First-principles data

We ran rev-vdW-DF2 on adsorbed IrF on the Si-terminated (011) facet of IrSi (axes chosen so that b < a < c) and found that its shortest bond from adsorbate Ir to surface Si is 2.25 Å, its shortest bond from adsorbate Ir to surface Ir is 2.60 Å and its Ir-F bond length within the adsorbate is 1.93 Å.